Computed values

Calculations on the point defect Ag_Ge in diamond-cubic germanium [Fd-3m, #227] (most stable geometry for each charge state) with HSE (remark: the spin is unsure) yield a relaxation volume in charge state 0 of 6.7 Å³, a strain derivative of the formation energy in charge state 0 under tensile biaxial strain in the (001) plane of -39 meV/% and a dE_f/dε (uniaxial stress ∥ [110], tensile ε > 0, q = 0) of -19 meV/%.
With HSE06 on r²SCAN geometries, we obtain for SiGe (F-43m) with Be on 3.12% of the Ge sites (7.3×10²⁰ cm⁻³) (ordered alloy, periodic array of neutral dopants, at the undoped r2SCAN lattice, no spin-orbit coupling) (remark: not checked against measurements) a conduction valley offset ΔEL from the band edge (undoped host) of 0.427 eV and a change from undoped to doped in the band-edge-referenced energy of the L conduction valley of 0.016 eV.
Calculations on the ligand transfer F* + HCl → Cl* + HF, which hands Cl to a top Ca atom (originally bonded to 7 F) on (111) CaF2 (periodic surface cell, 1.52 nm² in area) with RPBE//r²SCAN+rVV10 (remark: not checked against measurements) yield an E_ads of the reactant prior to reaction (more negative = stronger binding) of 0.02 eV, a ΔE_rxn (separated reactants → separated products) of 0.01 eV, a reaction energy from the separated reactants to the adsorbed products, before desorption of -0.12 eV and a desorption energy (E_des) of the gas-phase product of 0.13 eV.
Calculations on a C atom (bonded to 3 H and C; one of 4 alike) of intact adsorbed SiH2(NEt2)2 on Cu(111) (clean surface) (at a coverage of 0.67/nm²) with r²SCAN ΔSCF on r²SCAN+rVV10 geometries (remark: not checked against measurements; the hole is probably overscreened in this small cell; a charge-transfer final state, so the main line may lie higher) yield a core-level C 1s binding-energy shift (relative to C bonded to 3 H and C in gaseous SiH2(NEt2)2, after adding the adsorbate-free surface's work function) of 0.00 eV and a final-state (screening) part of the C 1s shift (relative to C bonded to 3 H and C in gaseous SiH2(NEt2)2, after adding the adsorbate-free surface's work function) of -1.21 eV.
With r²SCAN+rVV10, we obtain for cation-deficient wurtzite AlN with 2.08% of cation sites vacant to compensate Zr on 6.25% of cation sites (ε = -2% (biaxial), (0001) film, Al44Zr3N48 SQS supercell, collective wurtzite-to-wurtzite inversion via the layered-hexagonal geometry) (remark: not checked against measurements) a barrier height for polarization switching of 474.2 meV per formula unit, an energy of the switched state relative to the initial state, with the dopant sites unchanged of 0.2 meV per formula unit and a switched charge density along c divided by two (Ps) of 136.6 μC/cm².
With HSE06 ΔSCF on r²SCAN geometries, we obtain for a Zn atom (with a share of the trapped electrons; neighbours O at 1.98, 2.08 and 2.16 Å; H at 2.02 Å; nearest metal Ga at 2.60 Å; 1.64 Å from the defect) at an O vacancy with one H 2.0 Å away (charge -1; as H on metal; the missing O was bonded to 2 Ga and 2 Zn; the metals nearest to the vacant site are Ga at 1.5 Å, Zn at 1.6 Å, Ga at 2.0 Å, Zn at 2.7 Å and Zn at 2.8 Å) in Ga-Zn-O in the amorphous phase (Ga:Zn at. ratio 2:1) (remark: not checked against measurements; a learned potential made the glass; metals trap two of the electrons; without the cell's charged background, about 0.2 eV higher per unit of positive charge) a Zn 2p core-level binding energy shift relative to the Zn average in the defect-free film of -0.27 eV.
Calculations on an N vacancy plus Cl close to the interface between Si3N4 and a polar face of Al0.25Ga0.75N (1.2 Å into the a-Si3N4 layer from interface 1 with the (0001) metal face of Al0.25Ga0.75N) with HISS (remark: one site in one model; includes a wider rearrangement of the stack; not checked against measurements) yield a chlorine binding energy (positive when bound, relative to the free atom) for a charge-conserving reaction at q = 0 of 1.65 eV and a binding energy relative to an isolated Cl atom with the Fermi level at the conduction band minimum of Al0.25Ga0.75N (positive = bound) of 0.68 eV.
Calculations on the reaction SiH3N(CH3)2* → N(CH3)2* + SiH3* on Si-terminated PtSi(011) (axes b < a < c) precovered with 5.1 F per nm² (slab area 1.58 × 10⁻¹⁴ cm² per cell) with rev-vdW-DF2 (remark: the surface itself rearranges; the layer rearranges into a higher form than its reference, and a lower one may exist) yield a dTS(N-Si), breaking bond of 2.19 Å, a magnitude of the TS imaginary frequency with the slab atoms held fixed of 179 1/cm, a net charge on the adsorbate at the saddle point (Bader partitioning) of -0.12 e and a ZPE(TS) − ZPE(reactant state) of 0.03 eV.
With HSE06 ΔSCF, we obtain for a Si atom (bonded to 1 O at 1.61 Å and 2 N at 1.65 to 1.70 Å; 2.6 Å from the defect's centre; 0.6 Å into the amorphous Si2N2O from the interface) at an O vacancy (charge +2; 2.8 Å into the amorphous Si2N2O from the interface) in a stack of Si(001)–Si2N2O interface (remark: atoms' shifts narrowly missed their lab check; one small model of the interface; the frozen core made Si's shifts 12% too large in test molecules) a defect-induced shift in the Si 2p binding energy of the same atom of 0.13 eV.
Calculations on the band of the O-C stretch of CH2 bonded to C and O (the highest in wavenumber of 3 such; one mode per cell) at the reacting site after the step O-H* + Hf(OEt)4 → O-Hf(OEt)3* + EtOH on low-cristobalite SiO2(101) (single-silanol coverage: 4.9 nm⁻²) (computational cell 1.6 nm² in area) with r²SCAN+rVV10 (remark: such values missed their lab check in r2SCAN+rVV10; the product may have lower forms) yield a harmonic frequency of 1185 1/cm.
With GGA-PBEsol, we obtain for Co at the Σ5 (001) twist boundary in face-centred cubic Ir (0.74 nm² per solute atom) (remark: only its sign in r2SCAN was checked against measurements) a ΔW_sep per solute atom (Rice-Wang), solute at the most stable site of either fracture surface, negative for embrittlement of 0.35 eV.
With r²SCAN, we obtain for the (111) surface of HfC [Fm-3m] (16.1 Å slab, with a stepped cut in a cell of 6.56 × 6.56 Å at 60°, on one of the slab's two faces, for the Hf atom 1.21 Å below the outermost atom) (remark: r2SCAN probably overstates the clean faces' magnetism; may depend on the slab's thickness) a Bader charge of 1.38 e, a d_min(Hf-C) of 2.187 Å and a site-resolved magnetic moment of 0.38 μ_B.